La2Nb2O5Se2 (I4/mmm) by HSE → calculated VBM–CBM gap 0.0 eV
NaAcCr2O8 (I-4m2) by r²SCAN → density of states effective mass for electrons 1.5 m0, electron effective density of states (Nc) at 300 K 4.4e+19 cm⁻³, energy separation between the two lowest conduction bands 0.31 eV, hole effective mass mh* 5.5 m0, hole density-of-states effective mass 8.1 m0, effective valence band density of states (300 K) 5.8e+20 cm⁻³